Calculated properties

## p(2×1)-O/W(110) (0.5 ML, threefold hollow), surface W atom (bonded to 2 O and 10 W, and to Cl of the adsorbate; 1.1 Å below the adsorbate-free surface's top heavy atom) beside reacted HfCl4 (split into Cl3Hf (on O and W) and Cl (on W)), coverage 0.88 per nm²
PBEsol ΔSCF on r2SCAN+rVV10 geometries results
remark: its lab check passed, but had no case like this; other products may be lower
W 4f7/2 core-level binding energy (CLBE, Fermi-level reference, aligned to one measured peak): 31.93 eV
W 4f7/2 core-level shift with respect to the substrate line: 0.54 eV

## clean (101̄0) surface of wurtzite ZnO, W atom (in F4W; bonded to 4 F, and to 2 O of the surface) of the adsorbed product of the step WF5* → WF4* + F* (earlier: WF6 dissociates at its bond to F), coverage 0.75 per nm²
HSE06 ΔSCF on r2SCAN+rVV10 geometries results
remark: its lab check passed, but had no case like this; its calibration, in a metal, may not carry over; the product may have lower forms; less sure, as electrons probably drifted into a level that the hole pulls down; functionals disagree widely; less sure for a transition metal in a compound
BE(W 4f7/2) relative to E_vac of the surface prior to adsorption (single-line experimental calibration): 42.18 eV

## bare Al(111), W atom (in C6O5W; bonded to 6 C, and to Al of the surface) of reacted W(CO)6 (split into C6O5W (on Al) and O (on Al)), coverage 0.91 per nm²
RPBE ΔSCF on r2SCAN+rVV10 geometries results
remark: its lab check passed, but had no case like this; its calibration, in a metal, may not carry over; other products may be lower; less sure for a transition metal in a compound
W 4f7/2 core-level binding energy (CLBE, Fermi-level reference, aligned to one measured peak): 31.36 eV